Calculated properties

## a-InGaZnO$_{4}$ at a low density of 5.24 g/cm³, O atom (neighbours Ga at 1.83 Å (which has 4 O), In at 2.18 Å (5 O), In at 2.19 Å (5 O); 2.42 Å from the defect) at interstitial H (charge 0; as H on metal; nearest metals In at 2.3 Å, Ga at 3.1 Å, In at 3.1 Å, Zn at 3.2 Å and In at 3.2 Å)
LAK on r²SCAN geometries results
remark: a learned potential made the glass; this form is never the stable one in HSE06
s-projected atomic spin population (PAW sphere): 0.003 electrons
p-orbital spin population in the atom's PAW sphere: 0.089 electrons